Calculated properties

crystal; space group; theory; remark; energy of mixing ΔE_mix (reference states: BP and GaP, both in space group F-43m) [meV atom⁻¹]
GaBP2; P-4m2, tetragonal; LDA (VWN); doubtful: it includes the strain energy of another functional's geometry; 218.9